crystal & space group & case & functional & remark & result \\
\hline
bare W(110) & - & acetic acid adsorbed, 1.13 nm² cell & transition-state theory on r2SCAN+rVV10 & the adsorbed molecule has a nearly broken bond & Arrhenius activation energy of molecular desorption (250 °C) 2.08 eV; log10 of the prefactor of molecular desorption in s⁻¹ (250 °C) 18.9; log10 of the rate constant of molecular desorption in s⁻¹ (150 °C) -5.9; log10 of the rate constant of molecular desorption in s⁻¹ (250 °C) -1.2; log10 of the rate constant of molecular desorption in s⁻¹ (350 °C) 2.0; log10 of the rate constant of molecular desorption in s⁻¹ (450 °C) 4.3 \\
the gas-phase abstraction Ni(dmap)2 + H → Ni(CH3N(CH3)CH2CH(CH2)O)(dmap) + H2 & - & dmap: 1-dimethylamino-2-propoxide & ωB97M-V//ωB97X-D3(BJ) & this method missed its lab check on activation energies; spin-contaminated & activation enthalpy at 298 K (from separated reactants, doublet path) 38.8 kJ/mol \\
SiF$_3$(NH$_2$) → SiF$_2$(NH$_2$) + F (gas phase) & - & - & ωB97M-V//ωB97X-D3(BJ) & not checked against measurements & bond dissociation energy at 0 K 7.04 eV \\
F⁻ + ZrHF⁺ ion-pair channel of gas-phase ZrHF$_2$ under electron impact & - & - & PBE0-D3(BJ)//ωB97X-D3(BJ) & not checked against measurements & thermochemical threshold energy at 0 K 10.62 eV \\
wurtzite GaN & P63mc & Si on Ga's site, charge +1, atom: N with 1 Si at 1.78 Å and 3 Ga at 2.01 to 2.02 Å, 1.8 Å from the defect & PBEsol ΔSCF on r2SCAN geometries & such values missed their lab check & core-level N 1s binding-energy shift (relative to the perfect crystal) 0.83 eV \\
amorphous La2Si2O7 & - & reaction Si-O + H2O → Si-OH + H-O of one molecule with one Si-O bond, at one 1.61 Å bond picked for a low transition state, with the attacked Si bonded to 4 O, and the leaving O to 1 Si and 2 La at angles of 115° and 144° to the bond, before the molecule comes & r2SCAN+rVV10 & a learned potential made the glass & Bader charge of the attacked Si 3.21 e; Bader charge of the leaving O -1.55 e \\
coherent Rh(111)/Ru(0001) interface doped with B & - & interfacial solute density of one atom per 0.75 nm², 1:1 surface cells in coincidence at 0°, ruthenium layer strained by -0.6% and -0.6% & RPBE & not checked against measurements; an idealized interface, with no sites tried inside the Ru & segregation energy from an interstitial site in bulk Rh (negative if bound) (most stable site) -0.08 eV \\
the gas-phase dissociative electron attachment e⁻ + EtC≡CEt → CH3CHCCCH2CH3 + H⁻ & - & parent molecule: 3-hexyne & CCSD(T)//ωB97X-D3(BJ) & not checked against measurements & thermochemical threshold energy at 0 K 3.02 eV \\
dissociation of [Ru(NH$_3$)$_4$(H$_2$O)$_2$]³⁺ into [Ru(NH$_3$)$_4$(OH)(H$_2$O)]²⁺ and H⁺ in water & - & - & r2SCAN-D4/SMD//B3LYP-D4 with no outer waters and a literature proton hydration energy & the same calculation in ωB97M-V/SMD missed its lab check; the method's mean absolute error on like measurements is 4.0 log units & pKa at 25 °C -1.3 \\
cleavage of hydrogen from surface-bound CH$_3$CH$_2$CH$_3$, with CH$_3$CH$_2$CH$_2$ and H both staying adsorbed, on NbSi$_2$(10$\bar{1}$2) terminated by silicon & - & - & harmonic transition-state theory on rev-vdW-DF2 & this method missed its lab check on barriers & log10 of the forward rate constant in s⁻¹ (200 °C) -0.2; log10 of the forward rate constant in s⁻¹ (300 °C) 1.9; log10 of the forward rate constant in s⁻¹ (400 °C) 3.3; log10 of the backward rate constant in s⁻¹ (300 °C, per site at unit coverages) -0.8; log10 of the reaction probability per collision from the gas (300 °C) -10.7 \\
gas-phase reaction SBr2 → SBr + Br & - & - & CCSD(T)//PBE0-D3(BJ) & not checked against measurements & bond dissociation enthalpy at 298 K 196.6 kJ/mol \\
bare Mo(110) versus bare amorphous Al2O3 & - & initial uptake of MoO2Cl2 after the inhibitor (dimethylamino)trimethylsilane (100 Pa; a full layer wherever it stays), precursor gas at 10 Pa & transition-state theory on optB88-vdW//r2SCAN+rVV10 (no better than guessing on published processes) & r2SCAN+rVV10 missed its lab check on sticking probabilities; first steps on ideal surfaces, not a film's selectivity; one patch of a glass that a learned potential made; the limits are for a further step that takes 1 s or no time; this approach missed its lab check on selectivity; uptake on Mo(110) may be too high & lower limit of log10 of the uptake rate on Mo(110) over that on bare Al2O3 (250 °C) 0.0; lower limit of log10 of the uptake rate on Mo(110) over that on bare Al2O3 (400 °C) 2.8; upper limit of log10 of the uptake rate on Mo(110) over that on bare Al2O3 (250 °C) 8.2; upper limit of log10 of the uptake rate on Mo(110) over that on bare Al2O3 (400 °C) 10.6 \\
w-AlN with 8.33% In on the cation sublattice, ordered as complete columns parallel to c & - & Al$_{44}$In$_4$N$_{48}$ supercell, cell relaxed to zero stress, no domain walls & hybrid DFT (HSE06) & the same calculation in r2SCAN+rVV10 missed its lab check & piezoelectric constant d33 5.1 pm/V; piezoelectric constant d31 -2.2 pm/V; piezoelectric constant d15 -3.0 pm/V; piezoelectric constant d33,f of a clamped film (along c) 3.86 pm/V \\
β-Ga2O3 & C2/m & Hg on Ga's site, on the Ga site with 6 O neighbours at a mean 2.00 Å, net spin 1 μB at charge 0 and 0 μB at charge -1 & DFT (r2SCAN) & such barriers missed their lab check, and real ones can be far lower & classical capture barrier from the configuration-coordinate curves (electron capture at charge 0) 0.32 eV; Marcus capture barrier (electron capture at charge 0) 0.42 eV \\
Si$_4$O$_5$N$_2$/Si(001) stack & - & Si atom (bonded to 3 Si at 2.35 to 2.45 Å; 2.4 Å from the defect's centre; 3.3 Å into the Si from the interface) at a Si vacancy (charge -1; spin moment 1 μB; 1.8 Å into the Si from the interface) in a stack & PBEsol ΔSCF on HSE06 geometries & atoms' shifts narrowly missed their lab check; one small model of the interface; the mean of any spin-split line; the frozen core made Si's shifts 12% too large in test molecules & core-level Si 2p binding-energy shift (relative to the mean line inside the Si without the defect) -0.72 eV \\
2-atom Pt cluster on bare Ti-terminated TiN(111) & - & lowest-energy structure found, unreacted with the surface & DFT-PBEsol & the same calculation in r2SCAN+rVV10 missed its lab check; includes a change of the slab's own moment; the program warned about an electronic state; the slab's magnetism may be an artefact & binding energy per atom against free atoms (positive if bound) 7.43 eV \\
the gas-phase dissociation ZrFCl → ZrF + Cl & - & - & CCSD(T)//ωB97X-D3(BJ) & not checked against measurements; a ground state's spin is unsure & bond dissociation energy at 0 K 5.00 eV \\
amorphous HfO$_2$ with 6.7×10¹⁴ OH/cm² & - & (cyclopentadienyl)tris(dimethylamido)hafnium adsorbed on a full inhibitor layer of aniline (bound by aniline + OH* → C6H6N* + H2O; 4.2 per nm²), less one molecule per cell,, at a gas pressure of 10 Pa, in a 1.19 nm² simulation cell & transition-state theory on optB88-vdW//r2SCAN+rVV10 & not checked against measurements; one patch of a glass that a learned potential made; with estimated vibrations & log10 of the equilibrium fractional coverage by the intact molecule, ignoring reactions (250 °C) -5.8 \\
gaseous GaMe(NH2)⁺ & - & singlet, cation of: amido(methyl)gallium & ωB97X-D3(BJ) & - & Hirshfeld charge on the Ga atom 0.89 e; Hirshfeld charge on the methyl ligand 0.10 e; Hirshfeld charge on the amido ligand 0.01 e \\
amorphous Al2O3 with 7.2 OH per nm² & - & Cl atom (bonded to Mo; accepting 2 H bonds from O; one of 4 alike) of intact adsorbed MoOCl4, coverage 0.90 per nm² & r2SCAN ΔSCF on r2SCAN+rVV10 geometries & its lab check passed, but had no case like this; one small patch, and a learned potential made the glass; the surface is metastable, as it has a lower form; less sure, as electrons probably drifted into a level that the hole pulls down & core-level Cl 2p3/2 binding energy (from the vacuum level of the adsorbate-free surface, calibrated to one measured line) 204.18 eV \\
bare Ir(111) & - & N atom (bonded to 2 H, and to 2 Ir of the surface) of intact adsorbed NH2, coverage 0.98 per nm² & PBEsol ΔSCF on r2SCAN+rVV10 geometries & not checked against measurements & core-level N 1s binding-energy shift (relative to N bonded to 3 H in gaseous NH3, after adding the adsorbate-free surface's work function) -1.31 eV \\
amorphous SiO2 with 4.1 OH per nm² & - & reaction [C4H10O3P]* + Mo(CO)6 → [C4H10O3P]Mo(CO)5* + CO at a full inhibitor layer of butylphosphonic acid (bound by BuPO3H2 + OH* → PC4H10O3* + H2O; 3.4 per nm²), 1.45 nm² cell & rev-vdW-DF2//r2SCAN+rVV10 & not checked against measurements; one patch of a glass that a learned potential made; the slab has a lower form & reaction energy (from the separated reactants to the adsorbed products) 0.65 eV \\
amorphous In-Ga-Zn oxide (In:Ga:Zn = 3:1:2) & - & O atom (neighbours In at 2.08 Å (which has 6 O), In at 2.10 Å (5 O), In at 2.10 Å (5 O)), defect-free, quenched sample 4, 1 eV broadening, energy scale calibrated to ZnO's measured peak & r2SCAN with a full core hole & not checked against measurements; a learned potential made the glass & peak cross-section of the O K-edge absorption (1st of 3 peaks) 0.77 Mb; peak cross-section of the O K-edge absorption (2nd of 3 peaks) 0.58 Mb; peak cross-section of the O K-edge absorption (3rd of 3 peaks) 0.84 Mb \\
In-Zn-O in the amorphous phase (In:Zn at. ratio 1:1) & - & O atom (bonded to 2 In and 2 Zn; 3.37 Å from the defect) at interstitial H (charge -1; as a hydroxyl; nearest metals Zn at 2.4 Å, Zn at 2.4 Å, Zn at 2.5 Å, In at 2.7 Å and In at 3.0 Å) & DFT (r2SCAN) & not checked against measurements; a learned potential made the glass; it may ionize in a larger cell; metals trap two of the electrons, and in HSE06 such forms are almost never as stable as charge +1; without the cell's charged background, about 0.2 eV higher per unit of positive charge; with the core hole its sign may differ & initial-state O 1s binding-energy shift (relative to its element's mean in the defect-free film) -0.24 eV; initial-state O 1s binding-energy shift (relative to the same atom without the defect) -0.11 eV \\
amorphous InGaZnO4 of low density (5.53 g/cm³) & - & - & DFT (r2SCAN) & a learned potential made the glass; sensitive to soft modes & ionic part of the static dielectric constant 7.6 \\
Y,Sc-codoped t-ZrO$_2$ (P42/nmc) with 6.25% Y and 6.25% Sc on the cation sublattice and 3.12% of O sites vacant for charge compensation & - & σ = 0, single SQS configuration, Zr$_{28}$Y$_2$Sc$_2$O$_{62}$ & DFT (LDA) & not checked against measurements & mean optical permittivity 5.45 \\
Si0.5Ge0.5(100)-(2×1), with one H on each dimer atom & - & reaction Si-H* + BCl3 → Si-Cl* + BHCl2, 1.22 nm² cell, gas at 10 Pa & transition-state theory on r2SCAN+rVV10 & this method missed its lab check on sticking probabilities; one random arrangement of the alloy; with estimated vibrations & log10 of the net rate per site in s⁻¹, ignoring competing reactions (150 °C) -4.5; log10 of the net rate per site in s⁻¹, ignoring competing reactions (250 °C) -3.5; log10 of the net rate per site in s⁻¹, ignoring competing reactions (350 °C) -2.9; log10 of the net rate per site in s⁻¹, ignoring competing reactions (450 °C) -2.4 \\
In-doped wurtzite AlN with In on 16.7% of cation sites & - & (0001) film, ε$_{xx}$ = ε$_{yy}$ = -1%, single SQS cell (Al$_{40}$In$_8$N$_{48}$), single ferroelectric domain & DFT (r2SCAN) & not checked against measurements & elastic constant C11 380 GPa; elastic constant C12 146 GPa; elastic constant C13 106 GPa; elastic constant C33 384 GPa; elastic constant C44 102 GPa \\
ZrSrO$_3$ & #62 & - & DD-PBE0 on r2SCAN+rVV10 geometries & - & calculated band gap 5.77 eV \\
zinc-blende GaAs & - & $\mathrm{Gd_{Ga}}$, zero net charge & HSE06 (partly with r2SCAN force constants) + T-matrix & not checked against measurements; from a small supercell, whose images affect the defect strongly & resonant phonon-scattering frequency 1.3 THz \\
gas-phase reaction NH3 + SiH(NH2)3 → H2 + Si(NH2)4 & - & second reactant: a molecular model of a hydride on nitride; surface modeled: silicon nitride & transition-state theory with Eckart tunneling on ωB97M-V//ωB97X-D3(BJ) & not checked against measurements & log10 of the reaction probability per collision (100 °C, high-pressure limit) -23.7; log10 of the reaction probability per collision (200 °C, high-pressure limit) -19.9; log10 of the reaction probability per collision (300 °C, high-pressure limit) -17.4; log10 of the reaction probability per collision (400 °C, high-pressure limit) -15.6 \\
aqueous [Cu(C7H5O2)(H2O)] & - & linear, singlet, ligand bound by 1 carboxyl O; ligand, in any protonation state: benzoate & B3LYP-D4/C-PCM with 12 explicit outer waters & - & mean bond length from Cu to the ligand's carboxyl O 1.878 Å; mean bond length from Cu to water 1.893 Å; number of hydrogen bonds donated to the outer waters 2; number of hydrogen bonds accepted from the outer waters 4 \\